MoCl5 adsorbed on a full inhibitor layer of 1,3-diisopropylimidazol-2-ylidene (bound by IiPr → C9H15N2* + ½ H2; 1.7 per nm²), less one molecule per cell, on clean TiN(100) surface (1.78 nm² surface unit cell) was studied in optB88-vdW//r2SCAN+rVV10 (remark: not checked against measurements; its electronic state is in doubt), where its E_ads of the molecule (negative = bound) equals -6.10 eV.
Bis(cyclopentadienyl)ruthenium adsorbed on hydroxylated monoclinic HfO2(-111), with 2.3 terminal OH and 2.3 bridging OH per nm² (1.31 nm² cell) was studied in transition-state theory on optB88-vdW//r2SCAN+rVV10 (remark: not checked against measurements; the reference surface relaxed to a lower form), where its molecular desorption activation energy from the local Arrhenius slope at 250 °C equals 0.72 eV, its log10 k_des (k_des in s⁻¹) for desorption of the intact molecule at 150 °C equals 7.8, its log10 k_des (k_des in s⁻¹) for desorption of the intact molecule at 250 °C equals 9.4, its log10 k_des (k_des in s⁻¹) for desorption of the intact molecule at 350 °C equals 10.5 and its log10 k_des (k_des in s⁻¹) for desorption of the intact molecule at 450 °C equals 11.3.
Within r2SCAN+rVV10, the reaction Mo(PhEt)2 → Mo(PhEt)* + PhEt (Mo(PhEt)2 = bis(ethylbenzene)molybdenum) on amorphous SiO2 bearing 4.1 fluorine atoms per square nanometer (1.45 nm² surface unit cell) (remark: this method missed its lab check on barriers; a lower path may exist; one patch of a glass that a learned potential made; the products lie above the transition state; the slab has a lower form) is found to have an activation barrier from the adsorbed state of 2.06 eV.
Within transition-state theory on rev-vdW-DF2//r2SCAN+rVV10, the reaction C11H19O2* + H2 → Hthd + H* at a full inhibitor layer of 2,2,6,6-tetramethyl-3,5-heptanedione (enol) (bound by Hthd → C11H19O2* + ½ H2; 1.9 per nm²) on bare Ru(0001) (1.57 nm² cell, gas at 10 Pa) (remark: r2SCAN+rVV10 missed its lab check on layers' densities and losses; a barrierless path may exist; the loss may only thin the layer) is found to have a log10 of the net turnover frequency in s⁻¹ at 150 °C, neglecting competing reactions of 1.9, a log10 of the net turnover frequency in s⁻¹ at 250 °C, neglecting competing reactions of 1.8, a log10 of the net turnover frequency in s⁻¹ at 350 °C, neglecting competing reactions of 1.8 and a log10 of the net turnover frequency in s⁻¹ at 450 °C, neglecting competing reactions of 1.8.
The reaction Hf(NMe2)4 → Hf(NMe2)3* + NMe2* (Hf(NMe2)4 = tetrakis(dimethylamido)hafnium) at a full inhibitor layer of (3-aminopropyl)triethoxysilane (bound by APTES → SiC7H18NO2* + C2H5O*; 1.3 per nm²) on bare W(110) (1.48 nm² cell, gas at 10 Pa) was studied in transition-state theory on r2SCAN+rVV10 (remark: not checked against measurements; a product has no bond to the surface, and might desorb; an unconfirmed saddle; the product can fall back, so it assumes a further step that takes 1 s; the reference layer relaxed to a lower form; with estimated vibrations), where its log10 of the net turnover frequency in s⁻¹ at 150 °C, neglecting competing reactions equals -31.9, its log10 of the net turnover frequency in s⁻¹ at 250 °C, neglecting competing reactions equals -27.2 and its log10 of the net turnover frequency in s⁻¹ at 350 °C, neglecting competing reactions equals -24.7.
Within transition-state theory on optB88-vdW//r2SCAN+rVV10, SiH3(NSi2H6) adsorbed on a full inhibitor layer of butanethiol (bound by BuSH → C4H9S* + ½ H2; 6.1 per nm²) on clean Cu(111) surface (1.48 nm² surface unit cell) (remark: not checked against measurements; with estimated vibrations) is found to have a log10 k_des (k_des in s⁻¹) for desorption of the intact molecule at 150 °C of 11.6, a log10 k_des (k_des in s⁻¹) for desorption of the intact molecule at 250 °C of 12.5 and a log10 k_des (k_des in s⁻¹) for desorption of the intact molecule at 350 °C of 13.1.